First-principles data

When the first intermediate in the NH3-assisted hydrolysis of the Si-N bond of the silicon nitride cluster model SiH(OH)2-NHSiH3 in aqueous solution (3 further explicit waters, etchant at 1 mol/L, associative path; at this point: adduct) is calculated with ωB97M-V/SMD//B3LYP-D4, the Si–N(leaving group) Wiberg bond index is 0.70, the charge of the central Si in Knizia's intrinsic atomic orbital scheme is 1.57 e and the net atomic charge of the leaving N from IAO population analysis is -1.17 e. We ran HSE on Si-on-Hf substitutional defect near the amorphous HfO2/amorphous In3GaZn2O8 heterointerface (distance to interface 1 = 0.2 Å, in a-In3GaZn2O8, O coordination number 6) (remark: one site in one model; shallow levels aren't counted; includes a wider rearrangement of the stack) and found that its equilibrium charge state for EF = E_VBM of a-In3GaZn2O8 is 2 e and its stable defect charge for the Fermi level at the bottom of the conduction band of amorphous In3GaZn2O8 is 0.00 e.